According to DFT-r2SCAN, Y4Ag2AuAl (space group R-3m) has a n(Y 4d) per atom summed over filled states of 2.1, an occupied Y 4d band center relative to the Fermi level of -2.11 eV, a n(Ag 4d) per atom summed over filled states of 9.7, an occupied Ag 4d band center relative to the Fermi level of -5.23 eV, a n(Au 5d) per atom summed over filled states of 9.5 and an occupied Au 5d band center relative to the Fermi level of -5.11 eV.